DFT results

r2SCAN+D3(BJ)-ATM predicts that a neutral W vacancy in WPd6Zn (P4/mmm) (32-atom cell, from the pure elements) has a formation energy E_f of 0.97 eV. vdW-DF-cx gives a Fe atom occupying an Ir lattice site in Ir1 P2 (P21/c) (site fraction 1/12) (remark: doubtful: it includes the strain energy of another functional's geometry) a substitution energy of 1.02 eV. mBEEF gives a neutral Mo vacancy in NbMoSi (Pnma) (24-atom cell, from the pure elements) (remark: doubtful: it includes the strain energy of another functional's geometry) a formation energy E_f of 1.61 eV. r2SCAN+D3(BJ) gives a sheet of Ta2BSe2 (R-3m) (1 layer) an electronic DOS in a window of about ±0.2 eV centered on the Fermi energy of 0.310 states/eV per atom. r2SCAN+rVV10+SOC gives Hf1 Mo1 N1(100) surface (P4/nmm) (9.5 Å thick film) an electronic DOS in a window of about ±0.2 eV centered on the Fermi energy of 0.548 states/eV per atom. r2SCAN meta-GGA predicts that a Na atom occupying a Nb lattice site in L12 NbRh3 (25% Na-doped) has a length of lattice vector a of 3.869 angstrom, a mean distance between the dopant and its 12 nearest neighbours of 2.773 angstrom and a volumetric strain based on volume per atom of 0.199 %. HLE16 predicts that ordered ZnS0.5Se0.5 (Pm) has a calculated maximum gap around the Fermi energy of 2.846 eV and a calculated energy separation between the highest filled and lowest empty states of 2.846 eV. GGA-PBEsol predicts that Al3 In2 Rh1 Y3 (P31m) has an electronic DOS in a window of about ±0.4 eV centered on the Fermi energy of 0.445 states/eV per atom.